Calculations on gaseous ZrCl2(OMe)2 (name: dichlorodimethoxozirconium) with binary-encounter-Bethe (BEB) theory on Hartree-Fock orbitals with an ωB97M-V threshold (remark: not checked against measurements; Hartree-Fock's electronic state may differ from DFT's) yield an electron-impact ionisation rate coefficient for Maxwellian electrons at kT = 2 eV of 2.8e-16 m³/s, an electron-impact ionisation rate coefficient for Maxwellian electrons at kT = 3 eV of 2.7e-15 m³/s, an electron-impact ionisation rate coefficient for Maxwellian electrons at kT = 5 eV of 2e-14 m³/s and an electron-impact ionisation rate coefficient for Maxwellian electrons at kT = 10 eV of 1.2e-13 m³/s.